NbW₂ (space group P3̄m1, trigonal) | rev-vdW-DF2 | V/N 16 Å3/atom
Rb₂KTaNb₂O₉ (space group P3m1, trigonal) | HSE06 hybrid DFT | V/N 13 Å3/atom